Ga<sub>4</sub>PAs<sub>3</sub> (space group No. 38) by WC -> bulk modulus 75 GPa
AlPt<sub>12</sub>Cr<sub>3</sub> (space group No. 123) by GGA-PBEsol -> formation energy -0.3 eV per atom